unsupported (111) nanosheet comprising 6 cationic layers of orthorhombic Pca21-HfO<sub>2</sub>, P along c, +P face capped with 1 OH⁻ and −P face with 1 H⁺, 2 Y substituting Hf plus 1 O vacancy per 45 Å² cell, dopants in the top cation layer of the +P face
functional: one-shot HSE06 on r²SCAN+rVV10 orbitals and geometries
remark: not checked against measurements; includes a lasting rearrangement of the host
solution energy (taking up bixbyite Y2O3 and giving off monoclinic HfO2): -0.932 eV per Y

α-cristobalite SiO<sub>2</sub>(101) at a single-silanol coverage of 4.9 groups/nm², etch step (*CH2)2(*O)SiF + H2O(g) → (*CH2)2SiF(OH) + *OH (H2O breaking the Si-O back bond; CH2 in place of two of the site's O neighbours), computational cell spanning 1.63 nm² in the surface plane
functional: HSE06-D3(BJ)//r²SCAN+rVV10
calculated gap of the thin slab with its surface states (before the step): 7.10 eV
highest occupied level of the slab (before the step, relative to vacuum): -8.38 eV
lowest unoccupied level of the slab (before the step, relative to vacuum): -1.28 eV
calculated gap of the thin slab with its surface states (at the transition state): 6.83 eV
calculated gap of the thin slab with its surface states (with the products adsorbed): 7.15 eV

hydroxylated hexagonal La<sub>2</sub>O<sub>3</sub>(0001) (10.0 OH/nm²), C atom (in C6H17HfN2O; bonded to 2 H, N and C; one of 2 alike) of the adsorbed product of the step O-Hf(NEtMe)3* + H2O → O-Hf(NEtMe)2(OH)* + HNEtMe (earlier: Hf(NEtMe)4 binds at O-H and loses NEtMe as HNEtMe), adsorbate coverage of 0.83 per nm²
functional: HSE06 ΔSCF on r²SCAN+rVV10 geometries
remark: its lab check passed, but had no case like this; one of several forms of this termination; the surface is metastable, as it has a lower form; the product may have lower forms; a little less sure, as it converged slowly
core-level C 1s binding energy (from the vacuum level of the adsorbate-free surface, calibrated to one measured line): 289.40 eV

rock-salt PbS, substitutional Cd impurity at the Pb site
functional: HSE06
remark: this method missed its lab check
only stable charge: 0.00 e

Ge(111):H (1 H per top Ge), etch step (*Ge)GeF3 + HCl(g) → *GeH + GeClF3(g) (HCl breaking the last Ge-Ge back bond; once the site has reacted with 2 HF), computational cell spanning 1.25 nm² in the surface plane
functional: HSE06-D3(BJ)//r²SCAN+rVV10
remark: not checked against measurements; may include the relief of strain in an etched pit
reaction energy (from the separated reactants to the separated products): 0.04 eV
reaction energy (from the separated reactants to the adsorbed products, before desorption): -0.35 eV
desorption energy of the gaseous product: 0.38 eV

Se vacancy with added Cl near the interface of amorphous HfO<sub>2</sub> on monolayer WSe<sub>2</sub>, 1L-WSe<sub>2</sub> side of interface 1, defect-interface separation 1.6 Å
functional: HISS
remark: one site in one model; one charge is only metastable; its depth differs with its charge; the same calculation in HSE06 missed its lab check
transition level above valence band of monolayer WSe2 (-2/-3): 1.83 eV

gaseous TiCl2(OH)2, name: dichlorodihydroxotitanium
functional: G0W0@ωB97X-D3(BJ)//ωB97X-D3(BJ)
remark: not checked against measurements
binding energy of occupied level 1 (counted from the highest, with levels of like energy grouped): 11.4 eV
binding energy of occupied level 2 (counted from the highest, with levels of like energy grouped): 11.6 eV
binding energy of occupied level 3 (counted from the highest, with levels of like energy grouped): 11.9 eV
binding energy of occupied level 4 (counted from the highest, with levels of like energy grouped): 12.4 eV
binding energy of occupied level 5 (counted from the highest, with levels of like energy grouped): 12.7 eV
binding energy of occupied level 6 (counted from the highest, with levels of like energy grouped): 13.1 eV

HfO2/SiO2 on Si(110), Hf atom (bonded to 5 O at 2.02 to 2.11 Å; 3.3 Å from the defect's centre; 3.5 Å into the amorphous HfO2 from the SiO2/HfO2 interface nearest the channel's lower face) at interstitial H (charge +1; 5.2 Å into the amorphous HfO2 from the SiO2/HfO2 interface nearest the channel's lower face) in a stack
functional: r²SCAN ΔSCF on HSE06 geometries
remark: atoms' shifts narrowly missed their lab check; one small model of the interface; includes a wider rearrangement of the stack; without the defect, a final state kept from drawing electrons into an empty level; a final state kept from drawing electrons into an empty level; the frozen core made Hf's shifts 21% too large in test molecules
core-level Hf 4f binding-energy shift (relative to the same atom without the defect): 0.70 eV

2H-MoTe<sub>2</sub>, interstitial Au atom
functional: DD-RSH-CAM
remark: a lower state may be missing; this method missed its lab check
highest stable charge: 1 e
lowest stable charge: -1 e

regular Si-Si bond with an added F atom near the SiO<sub>2</sub>/relaxed Si<sub>0.5</sub>Ge<sub>0.5</sub>(001) interface, distance from interface 2 into the Si<sub>0.5</sub>Ge<sub>0.5</sub>: 0.7 Å
functional: HSE06
remark: one site in one model; a metastable level; this method missed its lab check
transition level above valence band of Si0.5Ge0.5 (+1/0): 0.50 eV

the aqueous cleavage of the Si-Br bond of Si(SiH3)3-Br (a cluster model of silicon after a halogen's etch) by F⁻, 3 further explicit waters, etchant at 1 mol/L, associative path
functional: r²SCAN-D4/SMD//B3LYP-D4
remark: this method missed its lab check; no saddle was found, so a constrained structure stands in for it
Gibbs energy of the second transition state relative to the separated reactants (Si-Br breaks, 25 °C): -28.0 kJ/mol

amorphous In-Ga oxide (In:Ga = 3:1), O atom (bonded to 2 In and 1 Ga; 2.15 Å from the defect) at an O vacancy holding one H (charge +1; as H on metal; the missing O was bonded to 2 In and 2 Ga; nearest metals Ga at 1.9 Å, In at 2.3 Å, Ga at 2.4 Å, In at 2.5 Å and Ga at 3.4 Å)
functional: r2SCAN
remark: such values missed their lab check; a learned potential made the glass; the structure isn't a minimum in HSE06; includes a lasting rearrangement of the glass
quadrupole coupling C_Q of ¹⁷O: 6.61 MHz
field-gradient asymmetry η: 0.61